First-principles data

According to DFT (PBEsol), the (101) face of Lu2MoO6 [I-42m, No. 121] (15.4 Å thick film) has a specific surface energy of 0.85 J m-2.
According to hybrid DFT (HSE06), the (001) face of BaAgVTe3 [P21/m, No. 11] (9.5 Å thick film) (remark: doubtful) has an EA of 4.61 eV.
At the r2SCAN+D3(BJ) level, the (010) face of TaMoN [Cm, No. 8] (5.9 Å thick film) (remark: doubtful: the cells may differ in a second way, such as a distortion that only some of them made, so their differences needn't come from the stated change) shows a work function of 3.24 eV.
At the r2SCAN+SOC level, the (100) face of CaRh2GaGe [I4mm, No. 107] (6.2 Å thick film) (remark: doubtful: it includes the strain energy of another functional's geometry) shows a specific surface energy of 1.59 J m-2.
According to MACE-MPA-0 (machine-learned potential), neutral Mg_Zn (site 1 of 4) in MgHgZn4S6 [P3m1, No. 156] (vs. pure elements, 36 atoms/cell) has an E_form of -1.22 eV.
According to hybrid DFT (HSE06), Lu_La (site 4 of 4) in Ba3La4O9 [R3, No. 146] (1 out of 8) has an a-axis lattice constant of 6.298 Å, a c of 26.79 Å, a mean dopant–neighbour distance over the 6 closest atoms of 2.252 Å and a change in average atomic volume of -2.401 %.
At the DFT (PBEsol) level, As_Ni in B2 NiMn [Pm-3m, No. 221] (1 out of 16) shows an a-axis lattice constant of 2.872 Å, a mean dopant–neighbour distance over the 8 closest atoms of 2.509 Å and a change in average atomic volume of 0.349 %.
At the DFT (r2SCAN) level, Ir_Co in TlCoF6 [R-3, No. 148] (1 out of 4) shows a total spin moment ms of the cell of 12 μB and a maximum atom-resolved spin moment of 3.072 μB.
At the hybrid DFT (HSE06) level, Cu2HgSiSe2Te2 [Fmm2, No. 42] shows a calculated maximum bandgap in the neighbourhood of the Fermi energy of 0.736 eV and a calculated ε(lowest unoccupied) − ε(highest occupied) of 0.736 eV.
According to DFT (r2SCAN), TiCu2Al [P4mm, No. 99] has an a-axis lattice constant of 3.054 Å and a c of 17.52 Å.
At the DFT (PBEsol) level, F substituting for O (site 2 of 3) in LiTaO3 [P-1] (1 in 18) shows a total spin moment ms of the cell of 1 μB and a maximum atom-resolved spin moment of 0.193 μB.
At the BEEF-vdW level, the (11-20) face of Ba2ZnAl [R3m, No. 160] (4.5 Å thick film) (remark: doubtful) shows an electronic DOS in a window of about ±0.2 eV centered on the Fermi energy of 1.231 states/eV per atom.
According to TPSS, Te_P (site 2 of 5) in In6P5As [Pm, No. 6] (1 out of 10) has a calculated maximum bandgap in the neighbourhood of the Fermi energy of 0.320 eV and a calculated ε(lowest unoccupied) − ε(highest occupied) of 0.000 eV.
At the DFT (PBEsol) level, Cd3Al2GaBi3Te3 [Cm, No. 8] shows a bulk modulus of 42 GPa.
According to DFT (PBEsol), Sn_Ga (4-fold site) in Sr2Au4AgGa3 [C222, No. 21] (1 out of 9) has an electronic DOS in a window of about ±0.4 eV centered on the Fermi energy of 0.422 states/eV per atom.
According to DFT (r2SCAN), a neutral Ag vacancy (site 2 of 5) in Ag12InSn3 [P4/mmm] (32-atom cell) has an average outward relaxation of the first-neighbor shell around the defect of -0.027 Å and a displacement d_max of the most displaced host atom of 0.046 Å.